Computed values

According to r2SCAN+rVV10, the band of the antisymmetric deformation of CH3 bonded to N (the lower in wavenumber of 2 such; one mode per cell) at the reacting site before the step O-Hf(NEtMe)(OH)2* + H2O → O-Hf(OH)3* + HNEtMe (earlier: Hf(NEtMe)4 binds at O-H and loses NEtMe as HNEtMe, then H2O replaces the grafted group's NEtMe with OH, releasing HNEtMe (twice)) on α-cristobalite SiO$_2$(101) surface with 4.9 single silanol groups per nm² (computational cell 1.6 nm² in area) (remark: not checked against measurements) has an I$_{IR}$ per cell (E ⊥ surface) of 2.0 km/mol.
According to GGA-PBEsol, the band of the Ge-H stretch of GeH bonded to three Si (one mode per cell) at the reacting site before the step Cl* + H* → HCl(g) (at two top atoms that face each other across a trough (Ge-Cl and Ge-H)) on otherwise H-terminated Si(110) (computational cell 1.3 nm² in area) (remark: not checked against measurements; rough, from few k-points) has an in-plane IR intensity per cell (x + y) of 67 km/mol.
According to rev-vdW-DF2, the band of the wag of NH2 bonded to Si (one mode per cell) at the reacting site before the step N-Hf(NH2)(NMe2)2* + NH3 → N-Hf(NH2)2(NMe2)* + HNMe2 (earlier: Hf(NMe2)4 binds at N-H and loses NMe2 as HNMe2, then NH3 replaces the grafted group's NMe2 with NH2, releasing HNMe2) on β-Si$_3$N$_4$(0001) functionalized with NH$_2$ at 6.0/nm² and NH at 6.0/nm² (computational cell 1.5 nm² in area) (remark: not checked against measurements; less sure, as it couples to atoms that were held) has an I$_{IR}$ per cell (E ⊥ surface) of 17 km/mol.
According to rev-vdW-DF2, the band of the bend of OH bonded to In and Zr (the higher in wavenumber of 2 such; one mode per cell) at the reacting site before the step O-ZrCl3* + H2O → O-ZrCl2(OH)* + HCl (earlier: ZrCl4 binds at O-H and loses Cl as HCl) on amorphous InGaZnO$_4$ surface model (OH coverage = 6.9 nm⁻²) (computational cell 1.2 nm² in area) (remark: not checked against measurements; one small patch, and a learned potential made the glass; other bonds also changed, which the equation doesn't show) has an I$_{IR}$ per cell (E ⊥ surface) of 13 km/mol.